Computed values

YGd3O6 [No. 36] | r²SCAN | mean Bader charge (Gd) 2.13 e | mean Bader charge (Y) 2.13 e | mean Bader charge (O) -1.42 e
Pu2BiTl3Te6 [No. 12] | r²SCAN+rVV10 | volume 35 Å³ per atom
Ga2AuIr2 [No. 127] | r²SCAN | unscreened plasma energy of free electrons 4.89 eV | least unscreened plasma energy over polarisations 4.66 eV | lowest plasmon 16.77 eV | plasmonic quality −ε1/ε2 at 633 nm 0.24 | sunlight absorbed by an opaque piece 41 % | daylight through a 10 nm film 29 %
lanthanum fluoride molybdate (LaMoO4F) [No. 12] | r²SCAN | elastic constant (C44) 9.0 GPa | elastic constant (C55) 22.5 GPa | elastic constant (C66) 4.5 GPa | elastic constant (C15) 12.5 GPa | elastic constant (C25) -2.6 GPa | elastic constant (C35) 1.4 GPa
In4Mg15Ca [No. 123] | r²SCAN | mean Bader charge (Ca) 1.16 e | mean Bader charge (Mg) 0.81 e | mean Bader charge (In) -3.32 e
Li3GaN2 [Ia-3] | r²SCAN | bulk modulus 108 GPa
barium nickel niobate (Ba3NiNb2O9) [No. 164] | r²SCAN+U shifted to the HSE06 gap | refractive index at 589 nm (across c) 2.22 | refractive index at 589 nm (along c) 2.20
Ni15Co2Sc2 [No. 166] | r²SCAN | states at the Fermi level 0.96 per eV per atom
C5H6AgNO3 [No. 14] | r²SCAN+rVV10 | electrons per atom (filled shells, N 2p) 3.7 | band centre from the valence band top (filled shells, N 2p) -5.79 eV | electrons per atom (filled shells, H 1s) 0.7 | band centre from the valence band top (filled shells, H 1s) -6.04 eV
SnIrCa [No. 62] | r²SCAN | elastic constant (C44) 48.9 GPa | elastic constant (C55) 30.9 GPa | elastic constant (C66) 26.9 GPa
K3Y2ScS6 [C2/m] | r²SCAN+rVV10 | mean Bader charge (K) 0.80 e | mean Bader charge (Y) 2.03 e | mean Bader charge (Sc) 1.91 e | mean Bader charge (S) -1.39 e
V3O5F [Pc] | r²SCAN+U | magnetisation 0.51 T
GaIrSr2 [No. 160] | r²SCAN+rVV10 | resistivity times mean free path along worst axis 27.8 ×10⁻¹⁶ Ω m²
AlZr6Sb2 [No. 189] | r²SCAN (remark: metallic, and in good metals electrons carry most of the heat) | bulk over shear modulus 1.93 | longitudinal sound speed 5.31 km/s | transverse sound speed 2.94 km/s | mean sound speed 3.27 km/s | Debye temperature 346 K | minimum lattice thermal conductivity 0.79 W/(m K)
HfCe2Cs2S6 [No. 12] | r²SCAN+rVV10 | volume 32 Å³ per atom
C4H3BrClN3 [No. 14] | HSE | calculated band gap 4.1 eV